[HSE06 on r2SCAN+rVV10 geometries] a free-standing (-101) film of 8 cation layers cut from monoclinic (P21/c) Hf0.5Zr0.5O2, Hf and Zr in alternate planes, with 1 × (O replaced by NH) on each face per 35 Å² cell (remark: not checked against measurements; sensitive to the arrangement of H; the k-mesh can miss a band edge): ionization energy averaged over both surfaces = 6.21 eV, mean electron affinity of the two faces = 1.50 eV, calculated bandgap (counting any surface states) = 4.70 eV
[one-shot HSE06 on r2SCAN+rVV10 orbitals and geometries] free-standing (111) slab of cubic (Fm-3m) HfO2 with 5 cation layers, with 4 adsorbed H2O per face in a 44 Å² surface unit cell (remark: not checked against measurements; the film left that phase as it relaxed, and what it became depends on the search; some molecules are loosely bound and turn easily; sensitive to the arrangement of H; the k-mesh can miss a band edge): ionisation energy on the higher-vacuum-level side = 6.21 eV, ionization potential (IP) at the face with the lower vacuum level = 6.14 eV
[r2SCAN+rVV10] a free-standing (112) film of 8 cation layers cut from tetragonal (P42/nmc) ZrO2, indexed on a 3.6 × 3.6 × 5.2 Å cell, with 1 HF taken up on each face per 37 Å² cell (remark: the same calculation in HSE06 missed its lab check; it may have no barrier to the lower form; sensitive to the arrangement of H; only metastable; the k-mesh can miss a band edge): ionisation potential from the bulk valence band maximum averaged over the two faces = 8.65 eV